Simulation summary

| compound | symmetry | system | method | remark | result |
|---|---|---|---|---|---|
| Sr3In4O9 | R32 | - | PBEsol+D3 | doubtful | orientationally averaged effective hole mass (harmonic average) 1.984 mₑ |
| Li5YO4 | C2/m | - | PBEsol | doubtful | orientationally averaged effective hole mass (harmonic average) 1.242 mₑ |
| SrAl2C2 | P-3m1 | - | TASK | - | orientationally averaged effective hole mass (harmonic average) 0.475 mₑ |
| rock-salt caesium fluoride | - | +2.25% equibiaxial strain in (001), other strain components zero | r²SCAN | - | orientationally averaged effective hole mass (harmonic average) 2.027 mₑ; total energy per atom referenced to zero strain 4.032 meV atom⁻¹; mean in-plane normal stress in the tension-positive convention 1.240 GPa |
| Ba5Sb3P | Cmc21 | - | r2SCAN+rVV10 | - | orientationally averaged effective hole mass (harmonic average) 0.541 mₑ; enthalpy of mixing ΔH_mix from the Cmce end members Ba5P4 and Ba5Sb4 39.79 meV atom⁻¹ |
| AsScSeTe2 | R-3m | - | r2SCAN+rVV10 | - | orientationally averaged effective hole mass (harmonic average) 0.242 mₑ |
| CsNaCdO2 | C2/m | - | PBEsol | - | orientationally averaged effective hole mass (harmonic average) 1.252 mₑ; GH 18.39 GPa; VRH Young's modulus 47.93 GPa; polycrystalline Poisson's ratio ν (Hill average) 0.303; longitudinal wave speed cL in a polycrystal 3.486 km/s |
| Li2TaNbO6 | Imm2 | - | r²SCAN | - | orientationally averaged effective hole mass (harmonic average) 1.644 mₑ |
| SrLa2Se2F4 | I4/mmm | - | r2SCAN+D3(BJ) | - | orientationally averaged effective hole mass (harmonic average) 0.563 mₑ |
| BaSr2La3N3O3 | Cm | - | r²SCAN | doubtful | orientationally averaged effective hole mass (harmonic average) 1.275 mₑ |
| K5H4F | Immm | - | r²SCAN | - | orientationally averaged effective hole mass (harmonic average) 1.800 mₑ |
| Cd5S2SeTe2 | I-4m2 | - | PBEsol | - | orientationally averaged effective hole mass (harmonic average) 0.155 mₑ; GH 15.26 GPa; VRH Young's modulus 41.57 GPa; elastic modulus C11 77.67 GPa; elastic modulus C12 31.44 GPa |
| B4Se4ClF3 | Amm2 | - | LDA | - | orientationally averaged effective hole mass (harmonic average) 0.683 mₑ; enthalpy of mixing ΔH_mix from the Amm2 end members BSeF and BSeCl 5.606 meV atom⁻¹ |
| ordered PbS0.2Te0.8 | R-3m | - | LDA | - | orientationally averaged effective hole mass (harmonic average) 0.114 mₑ |
| B5N2PAs2 | Cm | - | LDA | - | orientationally averaged effective hole mass (harmonic average) 0.315 mₑ |
| CsKMnF2Cl4 | I-4m2 | - | rMS-RPBEl | doubtful | orientationally averaged effective hole mass (harmonic average) 2.535 mₑ |
| YAgZrS4 | Imma | - | PBEsol | - | orientationally averaged effective hole mass (harmonic average) 0.346 mₑ; GH 24.14 GPa; VRH Young's modulus 65.16 GPa; polycrystalline Poisson's ratio ν (Hill average) 0.349; longitudinal wave speed cL in a polycrystal 4.899 km/s |
| ZnAlGaSe4 | I-4 | - | LDA | - | orientationally averaged effective hole mass (harmonic average) 0.315 mₑ; GH 28.03 GPa; VRH Young's modulus 70.25 GPa; elastic modulus C11 68.32 GPa; elastic modulus C12 33.52 GPa; elastic modulus C13 37.47 GPa |
| YSc4InN6 | P3m1 | - | r²SCAN | - | orientationally averaged effective hole mass (harmonic average) 0.413 mₑ |
| Ba2SnS3 | C2/c | - | HSE06 | - | orientationally averaged effective hole mass (harmonic average) 0.812 mₑ |
| H2AlCl5 | P1 | - | rVV10 | doubtful | orientationally averaged effective hole mass (harmonic average) 4.757 mₑ |
| As2STeSe | P2/m | - | rVV10 | doubtful: the gap is so narrow that the bands may be inverted | orientationally averaged effective hole mass (harmonic average) 0.169 mₑ |
| CuAu3F8 | C2/m | - | r2SCAN+D3(BJ) | - | orientationally averaged effective hole mass (harmonic average) 1.261 mₑ; maximum phonon frequency at Γ (simulation cell) 499.4 1/cm |
| RbCa2TaO5 | Immm | - | PBEsol | doubtful | orientationally averaged effective hole mass (harmonic average) 1.983 mₑ |